Compound  Symmetry  System  Functional  Remark  Result
Ca2RuSbO6  C2/m, #12  -  hybrid DFT (HSE06)  doubtful: it includes the strain energy of another functional's geometry  formation energy from the elements -2.1 eV atom⁻¹
Hg3Zn2S5  R3m, #160  (11-20) biaxial strain, ε∥ = +2%, ε⊥ = 0  optPBE-vdW  -  E(ε) − E(0) 7.007 meV/atom; average of the two in-plane principal stresses (tension taken as positive) 2.354 GPa
Sr2Lu2O5  P4/mmm, #123  -  vdW-DF2  doubtful: it includes the strain energy of another functional's geometry  formation energy from the elements -3.4 eV atom⁻¹
LaTlSeTe  P-6m2, #187  -  hybrid DFT (HSE06)  -  mean atomic volume 35 Å³ per atom
Ga2TaNbO8  Cmmm  at 6 GPa  PET-OMat-S (machine-learned potential)  -  mean atomic volume 11 Å³ per atom
Y3Co7Ni2  R-3m, #166  -  SevenNet-0 (machine-learned potential)  -  incompressibility 123 GPa
Pt2PdFe9  P4/mmm, #123  uniaxially strained by -1% along [001]  EAM (force field)  -  E(ε) − E(0) 0.006 meV/atom; uniaxial tensile stress (negative in compression) 0.017 GPa
Ba2UMnO6  Fm-3m, #225  -  DFT-PBEsol  doubtful: the cell is unstable against strain in DFT  elastic constant C11 -152.5 GPa; elastic constant C12 230.6 GPa; elastic constant C44 57.70 GPa